Calculated properties

Formula, Space group, Case, Theory, Lattice constant a [Å], Lattice constant c [Å], Mean distance from the doped site to its 6 nearest neighbours [Å], Change in volume per atom [%]
PdF3, P321, "Au_Pd center (site 1 of 2), 1 in 9", r2SCAN, 5.478, 7.103, 2.143, 0.373